DFT results

compound	space group	case	theory	remark	result
type-II clathrate germanium	-	interstitial H atom	r2SCAN with HSE06 band edges	further charges may be stable	(+/-) level relative to the valence band maximum 1.27 eV; (+/-) level's depth below the conduction band minimum 0.15 eV
monoclinic gallium sesquioxide	-	S substitutional on O paired with a Fe substitutional on Ga	hybrid DFT (HSE06)	Fe_Ga–S_O(+4) may not be converged	(4+/2+) level relative to the valence band maximum 1.18 eV; (4+/2+) level's depth below the conduction band minimum 3.01 eV
SrCaSi	Pnma	interstitial Si	r2SCAN with HSE06 band edges	-	(2+/+) level relative to the valence band maximum 0.26 eV; (2+/+) level's depth below the conduction band minimum 0.59 eV; (+/0) level relative to the valence band maximum 0.69 eV; (+/0) level's depth below the conduction band minimum 0.17 eV; (0/-) level relative to the valence band maximum 0.78 eV; (0/-) level's depth below the conduction band minimum 0.07 eV
LiGaSi₂O₆ clinopyroxene	C2/c	Nd substitutional on Li	hybrid DFT (HSE06)	further charges may be stable; The perfect crystal gains by a distortion that a defect or a carrier set off in another calculation, so it is probably unstable at 0 K, and these numbers are for the undistorted form; 4f levels left out	(2+/+) level relative to the valence band maximum 5.67 eV; (2+/+) level's depth below the conduction band minimum 0.85 eV